First-principles data

Pr2Sm3Sn4(11-3) surface in P21/c / DFT (r2SCAN) / surface energy 0.98 J/m^2
B2 ScAl in Pm-3m / DFT-PBEsol / net magnetization 0.00 Bohr magnetons per atom
LiAlTe2 in I-42d / DFT (r2SCAN) / density 3.98 g cm⁻³ / decomposition energy ΔEd (compound minus competing phases) -57 meV per atom / cohesive energy Ec 3.28 eV/atom
InGeSe3 in P-31m / G0W0 with the Wannier-Mott model (from r2SCAN) / lowest direct excitonic transition energy from G₀W₀ and the Bethe–Salpeter equation 1.95 eV